Calculated properties

compound, case, method, remark, segregation energy from the sixth atomic layer to an adatom's place (negative if favourable) [eV], "E_seg (layer 6 → layer 2), negative if favorable [eV]", "E_seg(6→4), negative = favourable [eV]"
clean GaN(000-1)-2×2 with Ga adatoms, "neutral Al atom on Ga's site, 1.05 nm² cell", RPBE//r2SCAN+rVV10, r2SCAN+rVV10 missed its lab check, 0.45, -0.01, -0.02